First-principles data

Silicon-site hafnium in α-quartz silicon(IV) oxide [P3_221, trigonal] (ground-state configuration in each charge state) was studied in HSE06 hybrid DFT (remark: not checked against measurements), where its lowest eigenvalue of the elastic dipole tensor in charge state 0 (positive for lattice expansion) equals -0.2 eV, its P2 (q = 0), elastic dipole tensor eigenvalue with P1 ≤ P2 ≤ P3 (positive for expansion) equals 4.6 eV and its highest principal component of the elastic dipole tensor, P_max (charge state 0, positive for expansion of the host) equals 9.6 eV.
The reaction Mo(CO)6 → MoC6O6(NH2)* (in which the surface's Si-N bond parts, with what it took from the surface in brackets) at a full inhibitor layer of benzenethiol (bound by PhSH + NH2* → C6H5S* + NH3; 3.4 per nm²) on a-Si3N4 slab terminated by NH2 (4.3 nm⁻²) and NH (4.3 nm⁻²) (slab cell with a surface area of 1.16 nm²) was studied in HSE06-D3(BJ)//r2SCAN+rVV10 (remark: not checked against measurements; its edge-sharing tetrahedra may be unusually reactive; one patch of a glass that a learned potential made; the slab has a lower form), where its ΔE‡ relative to the separated reactants equals 2.49 eV, its activation barrier from the adsorbed state equals 2.99 eV, its inhibitor-induced shift in transition-state energy (inhibited minus uninhibited surface, each at its best site) equals 1.61 eV and its reaction energy before product desorption, relative to the separated reactants equals 0.81 eV.
Within ωB97M-V//ωB97X-D3(BJ), gaseous In(NEt2) (name: (diethylamido)indium) (remark: not checked against measurements) is found to have an EA (adiabatic) of 0.06 eV.
gas-phase SiH2Cl2 activation by CuI through oxidative addition to yield Cu(SiH2Cl)ClI was studied in CCSD(T)//ωB97X-D3(BJ) (remark: the same calculation in ωB97M-V missed its lab check on transition metals' reaction enthalpies; a species has a lower, rearranged form; a species is a high-lying triplet, not what would really form), where its ΔHr(T = 298 K) equals 199.8 kJ/mol.
Within rev-vdW-DF2, H2(ad) on a Ru(10-15) slab preloaded with 2.4 C5H4Et groups per nm² (lateral cell area: 1.69 nm²) (remark: it may split as it lands) is found to have a d(H_ads–Ru_surf), shortest of 1.74 Å and an internal H-H bond length of the adsorbate of 0.92 Å.
the aqueous half-reaction [Sn(C6H4O2)(OH)2(H2O)2] + 2 e⁻ ⇌ [Sn(C6H4O2)(OH)2]²⁻ + 2 H2O (ligand, in any protonation state: catecholate) was studied in r2SCAN-D4/SMD//B3LYP-D4 with 12 explicit outer waters (remark: the method's mean absolute error on like measurements is 0.30 V), where its standard reduction potential E° versus the standard hydrogen electrode equals -0.50 V.
Within transition-state theory on optB88-vdW//r2SCAN+rVV10 (no better than guessing on published processes), the initial uptake of RuO4 after the inhibitor ethanol (100 Pa; a full layer wherever it stays) on bare TiN(100) compared with a-Si3N4 terminated by 4.3 NH2 and 4.3 NH groups per nm² (at 10 Pa precursor) (remark: r2SCAN+rVV10 missed its lab check on sticking probabilities; first steps on ideal surfaces, not a film's selectivity; one patch of a glass that a learned potential made; the limits are for a further step that takes 1 s or no time; the slab has a lower form; this approach missed its lab check on selectivity; uptake on Si3N4 is rough; uptake on TiN(100) is rough) is found to have a lower-bound log₁₀ uptake-rate ratio, TiN(100)/Si3N4, at 350 °C of 6.7 and an upper limit of the base-10 logarithm of the uptake rate on TiN(100) relative to Si3N4 at 350 °C of 8.4.
The reaction O-H* + RuCpEt(CO)2 → O-RuEt(CO)2* + CpH (RuCpEt(CO)2 = dicarbonyl(cyclopentadienyl)(ethyl)ruthenium) on TiN(111), with a full layer of O in the places of the next N, and H on one O in three (0.93 nm² cell, gas at 10 Pa) was studied in transition-state theory on optB88-vdW//r2SCAN+rVV10 (remark: r2SCAN+rVV10 missed its lab check on sticking probabilities; from a constrained structure, not a true saddle; with estimated vibrations), where its Arrhenius parameter Ea for the rate constant from the adsorbed state at 250 °C equals 1.45 eV, its log10 of the rate constant from the adsorbed state in s⁻¹ at 250 °C equals -2.3 and its base-10 logarithm of the reactive sticking coefficient, 250 °C equals -11.9.
Within one-shot HSE06 on r2SCAN+rVV10 orbitals and geometries, a freestanding (111) film of cubic-phase CeO2 (fluorite, space group Fm-3m) with a thickness of 5 cation layers (H2O adsorbed on both faces, 3 per 51 Å² on each) (remark: not checked against measurements; sensitive to the arrangement of H) is found to have a Δ(E_vac − E_VBM) relative to the bare film (bulk VBM, mean of the two faces) of -0.26 eV.
Within ωB97M(2)//PBE0-D3(BJ), the gas-phase reaction Al(CH3CH2CH2CH2)(CH3)2 → AlH(CH3)2 + CH3CH2CHCH2 (remark: the same calculation in ωB97M-V missed its lab check on main-group barriers) is found to have a transition-state enthalpy relative to reactants at 298 K, one step of 122.5 kJ/mol.
Within B3LYP-D4/C-PCM with no outer waters, [VO(C6H5O2)(OH)2](aq) (tetrahedral, singlet, ligand bound by 1 phenolic O, protonated at phenolic O; ligand, in any protonation state: catecholate) is found to have a bond length from V to the ligand's phenolic O of 1.778 Å, a V–oxo bond length of 1.575 Å and a V–OH bond length of 1.777 Å.
F migration by the interstitial mechanism in wurtzite BeO [P63mc] (path: the lowest for long-range travel within one plane, charge -1) was studied in r2SCAN meta-GGA (remark: not checked against measurements), where its migration barrier equals 0.53 eV.